Calculated properties

1. Ga$_{3}$Pd (space group P4$_{2}$/mnm): DFT (r2SCAN) formation energy -0.18 eV/atom